{"compound": "Ru", "space_group": "P63/mmc", "system": "solute Cu on the (0001) surface, unreconstructed, with the A step (close-packed, with a square microfacet), on the vicinal (01-19) surface with terraces 10.5 Å wide on average, between A and B steps in turn, one Cu per 8.1 Å of step, with Cu in place of a top-layer Ru atom in the terrace's middle", "method": "PBEsol", "remark": "converged only to about 0.04 eV", "change in the work function from the clean surface's [eV]": 0.00}
{"compound": "cubic Cu (copper)", "space_group": "Fm-3m", "system": "atomic O_ads on the (100) face, unreconstructed, with the step along [011], on the vicinal (9 -1 1) surface with terraces 11.4 Å wide, one O per 7.6 Å of step, with O in the terrace's middle, bonded to 4 Cu of the terrace", "method": "PBEsol", "remark": "converged only to about 0.04 eV", "change in the work function from the clean surface's [eV]": -0.05}